r2SCAN+rVV10 run on H-covered Si(100)-p(2×1) with all dimers doubly occupied (one H per dimer Si), Si atom (in C3H9Si; bonded to 3 C, and to Si of the surface) of the adsorbed product of the step Si-H* + SiMe3(NMe2) → Si-SiMe3* + HNMe2, surface coverage 0.85 nm⁻² (remark: the product may have lower forms) finished: min. Si-C bond distance = 1.87 Å, Si-C bond length (max) = 1.88 Å, adsorbate–surface Si–Si bond length = 2.37 Å, vertical distance above the highest heavy atom of the adsorbate-free surface = 2.2 Å
transition-state theory on r2SCAN+rVV10 run on clean W(110) surface, reaction Mo(CO)6 → Mo(CO)5* + CO* at a full inhibitor layer of benzotriazole (bound by benzotriazole → C6H5N3*; 2.0 per nm²), A = 1.48 nm², P = 10 Pa (remark: not checked against measurements; from a constrained structure, not a true saddle; with estimated vibrations) finished: lg(k_rev/s⁻¹), T = 250 °C = 5.5, base-10 logarithm of the per-site forward rate in s⁻¹ at 250 °C, assuming no reverse reaction = 4.2